Simulation summary

GAM predicts that an Ag1 Au1 Mg1 Ti1(110) slab (space group F4̄3m, No. 216) (t_film = 4.6 Å) (remark: doubtful: it includes the strain energy of another functional's geometry) has a surface energy per unit area of 1.20 J/m².

LDA gives a Ca1 Ga1 Si1 Zn2(100) slab (space group I4̄m2, No. 119) (t_film = 6.0 Å) (remark: doubtful: it includes the strain energy of another functional's geometry) a surface energy per unit area of 1.09 J/m².

r2SCAN gives a Ga1 N1 Ti3(100) slab (space group P4/mbm, No. 127) (t_film = 5.7 Å) a surface energy per unit area of 2.25 J/m².

OFR2 predicts that a B2 ScZn(110) slab (t_film = 11.7 Å) (remark: doubtful: it includes the strain energy of another functional's geometry) has a surface energy per unit area of 1.43 J/m².

r2SCAN gives a Mo2 Pt1 Ti3(010) slab (space group Cmmm, No. 65) (t_film = 19.9 Å) a surface energy per unit area of 2.27 J/m².

r²SCAN+rVV10 gives an As1 Ni2(111) slab (space group Fm3̄m, No. 225) (t_film = 6.2 Å) a surface energy per unit area of 0.80 J/m².

PBEsol gives the (100) surface of Zr3TiN4 (space group I4/mmm) (4.5 Å film) a surface energy per unit area of 1.58 J/m².

HSE06 gives a Pt2 Rh1(101) slab (space group I4₁/amd, No. 141) (t_film = 7.6 Å) (remark: doubtful: it includes the strain energy of another functional's geometry) a surface energy per unit area of 2.28 J/m².